First-principles data

According to rev-vdW-DF2, the reaction HCHO* → CH2* + O* on Al-terminated Al3Ta(110) (remark: not checked against measurements) has an energy of reaction with all species adsorbed separately of -1.42 eV.

According to r²SCAN, a H–N defect pair (H_i–N_O) in β-Ga2O3 (C2/m) (charge 0, at a 3-fold site of O, Cs symmetry, atom: the defect's H, with 1 N as neighbours) has a largest wavenumber from the one-atom partial Hessian (rest of the lattice frozen) of 3105 cm^-1, an Einstein wavenumber along the intermediate principal axis (all other atoms fixed) of 1198 cm^-1 and an Einstein wavenumber along the softest principal axis (all other atoms fixed) of 1168 cm^-1.

At the ωB97M-V//ωB97X-D3(BJ) level, the gas-phase dissociation SiCpH2⁻ (rearranged) → SiH2 + Cp⁻ (remark: not checked against measurements) shows an E_diss at 0 K of 1.79 eV.

According to HSE, a Sb dopant on a Ta site in B-Ta2O5 has a r_min(Sb–O), charge state q = +2 of 1.88 Å, a magnitude of the Sb displacement from its lattice site for defect charge +2 of 0.21 Å, a r_min(Sb–O), charge state q = +1 of 1.93 Å, a magnitude of the Sb displacement from its lattice site for defect charge +1 of 0.19 Å, a r_min(Sb–O), charge state q = 0 of 1.91 Å and a magnitude of the Sb displacement from its lattice site for defect charge 0 of 0.09 Å.